Calculated properties

magnesium gallate (MgGa2O4) in Pnma, #62 ([100], [010] shear strain component = +3.38%) was studied in r2SCAN, where its mean NN distance equals 1.971 Å, its minimum first-shell distance around O equals 1.909 Å and its maximum distance from O to its first-shell neighbors equals 2.353 Å.

Within HSE06, Cs2Ag2HfS4 in C222 (on the lattice of Cs2Na2HfS4) is found to have a mean NN distance of 2.784 Å and a mean distance between the silver site and the 4 closest atoms of 2.732 Å.

Sr3Sb2P in P-62m (+3.6% shear strain between [1-100] and [11-20]) was studied in HSE06, where its mean NN distance equals 2.936 Å, its minimum first-shell distance around P equals 2.314 Å and its maximum distance from P to its first-shell neighbors equals 2.314 Å.

Within PBEsol, Rh5Ni3 in I-4m2, #119 (constrained to the Co5Ni3 lattice) is found to have a mean NN distance of 2.428 Å and a mean distance between the rhodium site and the 12 closest atoms of 2.453 Å.

Within r2SCAN, OsNiF6 in R-3, #148 (remark: doubtful) is found to have a mean NN distance of 1.961 Å and a mean distance between the osmium site and the 6 closest atoms of 1.957 Å.

NaAgSe in Cmme, #67 (constrained to the NaAgS lattice) was studied in PBEsol, where its mean NN distance equals 2.515 Å and its mean distance between the selenium site and the 2 closest atoms equals 2.409 Å.

Within r2SCAN, Cd4SeTeS2 in Amm2, #38 (+1.6% (100) biaxial strain, out-of-plane dimension fixed) is found to have a mean NN distance of 2.636 Å, a minimum first-shell distance around Se of 2.693 Å and a maximum distance from Se to its first-shell neighbors of 2.704 Å.

Sr2InBi5 in Cmmm, #65 ([100], [010] shear strain component = +6.75%) was studied in r2SCAN, where its mean NN distance equals 3.417 Å, its minimum first-shell distance around Sr equals 3.418 Å and its maximum distance from Sr to its first-shell neighbors equals 3.689 Å.

Sr2AuAsO6 in C2/m (+1.5% biaxial strain in the (010) plane, other dimensions held) was studied in HSE06, where its mean NN distance equals 2.000 Å, its minimum first-shell distance around As equals 1.775 Å and its maximum distance from As to its first-shell neighbors equals 1.915 Å.

thiourea (CH4N2S) in Pnma, #62 (ε = +2.4% along [001], all other strain components zero) was studied in HSE06+D3, where its mean NN distance equals 1.139 Å, its minimum first-shell distance around S equals 1.705 Å and its maximum distance from S to its first-shell neighbors equals 1.705 Å.

MgCo2 in Fd-3m, #227 (UUDD spin arrangement) was studied in PBEsol, where its mean NN distance equals 2.517 Å.

Within r2SCAN, HfV2Ta6C6 in Immm (-3.6% biaxial strain in the (010) plane, other dimensions held) is found to have a mean NN distance of 2.078 Å, a minimum first-shell distance around Hf of 2.164 Å and a maximum distance from Hf to its first-shell neighbors of 2.164 Å.

Within HSE06, Ba2TiSnO6 in P4/mmm, #123 ([001], [110] shear strain component = +3.6%) is found to have a mean NN distance of 2.157 Å, a minimum first-shell distance around Sn of 2.032 Å and a maximum distance from Sn to its first-shell neighbors of 2.077 Å.

Within r2SCAN, TaV2Rh3Ni6 in C2/m, #12 (+4.5% (100) biaxial strain, out-of-plane dimension fixed) is found to have a mean NN distance of 2.603 Å, a minimum first-shell distance around Ta of 2.625 Å and a maximum distance from Ta to its first-shell neighbors of 2.720 Å.

Within r2SCAN, BaPdGa in P2_1/c, #14 (constrained to the CaPdGa lattice) is found to have a mean NN distance of 2.662 Å and a mean distance between the barium site and the 13 closest atoms of 3.247 Å.

zinc-blende gallium antimonide (-2.4% (001) biaxial strain, out-of-plane dimension fixed) was studied in r2SCAN, where its mean NN distance equals 2.613 Å, its minimum first-shell distance around Ga equals 2.613 Å and its maximum distance from Ga to its first-shell neighbors equals 2.613 Å.